Calculated properties

N adatom on the Si-terminated IrSi(011) surface, axes b < a < c, 1.3 N atoms/nm², most stable site / r2SCAN+rVV10 on rescaled rev-vdW-DF2 geometries (remark: the same calculation in rev-vdW-DF2 missed its lab check on pure metals) / E$_{ad}$ of N with μ_N = E(NH$_{3}$) − (3/2) E(H$_{2}$) (gas-phase molecules, negative if exothermic): 1.65 eV
NH$_{2}$/NH-terminated a-Si$_{3}$N$_{4}$ (4.3 NH$_{2}$ nm⁻², 4.3 NH nm⁻²), etch step (*N)3Si(NH2) + HF(g) → (*N)2SiF(NH2) + *NH (HF breaking the Si-N back bond), at the Si that starts bonded to N at 1.72, N at 1.75, N at 1.77 and N at 1.77 Å, whose 1.77 Å bond breaks, 1.16 nm² cell / r2SCAN+rVV10 (remark: this method missed its lab check on barriers; a higher saddle may lie on the way; its edge-sharing tetrahedra may be unusually reactive; one patch of a glass that a learned potential made; one site of one small amorphous model; the saddle covers only a later part of the step; the surface is metastable, as it has a lower form) / E$_{act}$ (adsorbed reactants → TS): 1.91 eV / transition-state energy relative to the separated reactants: 0.90 eV
exchange reaction C$_{3}$H$_{4}$O$_{4}$ + [VO$_{2}$(OH)$_{2}$]⁻ ⇌ H$_{2}$O + [VO$_{2}$(C$_{3}$H$_{2}$O$_{4}$)(H$_{2}$O)]⁻ in aq. solution, ligand, in any protonation state: malonate / PBE0-D3(BJ)/SMD//B3LYP-D4 with 12 explicit outer waters (remark: not checked against measurements, and ωB97M-V/SMD's mean absolute error on binding constants is 1.8 log units) / logarithm of the equilibrium constant (log_10 K) at 25 °C: 0.7
La,Sc-codoped t-Hf$_{0.5}$Zr$_{0.5}$O$_{2}$ (P42/nmc) with 6.25% La and 6.25% Sc on the cation sublattice and 3.12% of O sites vacant for charge compensation, stress-free, one quasi-random Hf14Zr14La2Sc2O62 cell / LDA (remark: not checked against measurements; the tetragonal cell is distorted, and is tetragonal only on average) / average high-frequency dielectric constant ε$_{∞}$: 5.30